Simulation summary

We ran r²SCAN on cubic perovskite CsCaBr3 and found that its computed E_g is 5.18 eV.